[r²SCAN+rVV10] clean Si(001)-(2×1) surface with As as the topmost atomic layer, neutral Ga atom on Si's site, 2.36 nm² supercell (remark: includes a rearrangement of the surface): ⟨d(Ga–host)⟩, layer 3, under a dimer row = 2.37 Å